First-principles data

compound  symmetry  functional  bulk modulus [GPa]
HgTa2O6  P4_2/mnm  MACE-MPA-0 (machine-learned potential)  178